According to PET-OMat-S (machine-learned potential), MoNiO3 in R-3 (biaxially strained by -2% in the (0001) plane) (remark: doubtful: it relaxed to a cell whose proportions differ from the given one's by over 8%) has a minimum optical phonon frequency ω_min at the Γ point (imaginary modes negative) of 152.9 cm⁻¹.

According to r2SCAN meta-GGA, MgCdGe2P3As in P1 (+4.5% uniaxial strain along [010], other dimensions held) has a minimum optical phonon frequency ω_min at the Γ point (imaginary modes negative) of 75.99 cm⁻¹.

According to HSE06 hybrid DFT, Ru5WSi4 in P4/mmm has a minimum optical phonon frequency ω_min at the Γ point (imaginary modes negative) of 39.21 cm⁻¹.

At the r2SCAN meta-GGA level, ordered Mg0.5Zn0.5S0.5Se0.5 in P-4m2 (biaxially strained by +2% in the (001) plane) shows a minimum optical phonon frequency ω_min at the Γ point (imaginary modes negative) of 59.79 cm⁻¹, an ε_∞ (isotropic average) of 4.902, a directionally averaged long-wavelength refractive index of 2.214 and a birefringence (n_e − n_o) of -0.053.

According to DFT-LDA, BiTeS in C2/m has a minimum optical phonon frequency ω_min at the Γ point (imaginary modes negative) of 33.04 cm⁻¹.

At the HSE12s level, FeB in Cmcm (remark: doubtful) shows a minimum optical phonon frequency ω_min at the Γ point (imaginary modes negative) of -202.2 cm⁻¹.

According to DFT (PBEsol), SnPb3O in Pm-3m (lattice parameters set to Ca3SnO values) has a minimum optical phonon frequency ω_min at the Γ point (imaginary modes negative) of 46.31 cm⁻¹.

According to DFT (PBEsol), AgCNS in R3m (+1.5% uniaxial strain along [1-100]) has a minimum optical phonon frequency ω_min at the Γ point (imaginary modes negative) of 66.39 cm⁻¹, an ε_∞ (isotropic average) of 3.794 and a directionally averaged long-wavelength refractive index of 1.948.

At the DFT (PBEsol) level, ordered CaS0.75Se0.25 in P4/mmm shows a minimum optical phonon frequency ω_min at the Γ point (imaginary modes negative) of 73.25 cm⁻¹, a κ_l,avg (300 K) of 12.98 W/m-K, a lattice thermal conductivity perpendicular to the c axis at room temperature of 15.21 W/m-K, a κ_ph ∥ c at room temperature of 8.502 W/m-K and an average lattice thermal conductivity of the isotopically pure crystal at room temperature of 13.64 W/m-K.

Measurements on ZnSe (F-43m) find an electronic permittivity of 5.7 and a refractive index of 2.4 (at 2500 nm). According to r²SCAN+D3(BJ)-ATM, ZnSe in P42/mnm has a minimum optical phonon frequency ω_min at the Γ point (imaginary modes negative) of 14.64 cm⁻¹, an ε_∞ (isotropic average) of 6.021, a directionally averaged long-wavelength refractive index of 2.454 and a birefringence (n_e − n_o) of 0.009.

At the HSE06 hybrid DFT level, B4P2AsSb in P-4m2 shows a minimum optical phonon frequency ω_min at the Γ point (imaginary modes negative) of 133.4 cm⁻¹.

According to r²SCAN+D3(BJ), ordered HfSe1.5Te0.5 in Cm (pressure: 8 GPa) has a minimum optical phonon frequency ω_min at the Γ point (imaginary modes negative) of 66.43 cm⁻¹.